DFT results

## FrRbTiCl6 (F-43m), on the lattice of FrCsTiCl6
DFT (PBEsol) results
wavenumber of the lowest-lying optical phonon at the Brillouin zone centre (negative if imaginary): 34.89 cm^-1
mean electronic dielectric constant ε<sub>∞</sub>: 3.209
long-wavelength index of refraction (isotropic average): 1.791
signed birefringence (n<sub>ε</sub> − n<sub>ω</sub>): 0.000

## Au6InSn (Fm-3m)
DFT (PBEsol) results
DOS near E<sub>F</sub> (about ±0.2 eV): 0.325 states/eV per atom

## tetragonal Ba<sub>2</sub>Ca<sub>8</sub>ZnCd (I4/mmm, tetragonal)
HSE12s results
atomic volume: 42.0 Å3/atom

## TiSnGe2O8 (Imm2)
DFT (PBEsol) results
harmonic average of the effective mass of holes over crystal directions: 1.494 m₀
G<sub>Hill</sub>: 106.5 GPa
modulus of elasticity (Hill average): 274.1 GPa
Hill-averaged Poisson ratio: 0.287
speed of sound (longitudinal, polycrystalline): 7.787 km/s

## AuAlSnS4 (I-4)
SevenNet-l3i5 (machine-learned potential) results
wavenumber of the lowest-lying optical phonon at the Brillouin zone centre (negative if imaginary): -28.64 cm^-1

## hexagonal TaIrGe (P-62m, hexagonal)
r2SCAN meta-GGA results
formation enthalpy: -0.40 eV per atom

## rhombohedral LaPt<sub>2</sub>Al (R-3m, rhombohedral)
RPA@r2SCAN results
formation enthalpy: -1.08 eV per atom

## Pt5InSi (P4/mmm)
HSE06 hybrid DFT results
remark: doubtful: it includes the strain energy of another functional's geometry
formation enthalpy: -0.71 eV per atom

## cubic ScCo<sub>2</sub>Sn (Fm-3m, cubic), -1.5% isotropic strain within the (001) plane
HSE06 hybrid DFT results
remark: doubtful
wavenumber of the lowest-lying optical phonon at the Brillouin zone centre (negative if imaginary): 150.1 cm^-1

## orthorhombic CsAuCdSe<sub>2</sub> (Cmme, orthorhombic)
DFT (PBEsol) results
formation enthalpy: -0.68 eV per atom

## Ta2SiP3 (P-4m2)
DFT (PBEsol) results
DOS near E<sub>F</sub> (about ±0.2 eV): 0.259 states/eV per atom
G<sub>Hill</sub>: 98.94 GPa
modulus of elasticity (Hill average): 251.9 GPa
elastic modulus C<sub>11</sub>: 264.9 GPa
elastic modulus C<sub>12</sub>: 144.8 GPa
elastic modulus C<sub>13</sub>: 112.8 GPa

## Sr3Sc2O5Te (P4/mmm)
DFT (PBEsol) results
elastic modulus C<sub>33</sub>: 110.2 GPa
elastic modulus C<sub>44</sub>: 40.68 GPa
median optical transition energy: 6.120 eV
Hill-averaged Poisson ratio: 0.273
speed of sound (longitudinal, polycrystalline): 5.525 km/s
shear sound speed (polycrystalline): 3.088 km/s

## trigonal InGaAl6N8 (indium gallium aluminum nitride) (P3m1)
HISS results
calculated minimum vertical band gap: 3.027 eV

## orthorhombic InGa<sub>3</sub>Al<sub>2</sub>N<sub>6</sub> (Pmm2, orthorhombic)
DFT (PBEsol) results
calculated electronic band gap: 1.43 eV

## cubic Ba<sub>2</sub>CdSeO<sub>6</sub> (Fm-3m, cubic)
GW (G₀W₀@r2SCAN) results
calculated minimum vertical band gap: 1.601 eV

## Mg2SiO4 (P-3m1), +1% biaxial strain in the (0001) plane
GW (G₀W₀@r2SCAN) results
calculated electronic band gap: 7.75 eV
measured: unstrained Mg2SiO4 (forsterite, Pnma): optical gap = 7.5 eV (single crystal, onset of absorption, possibly excitonic, band gap may be higher, optical transmission)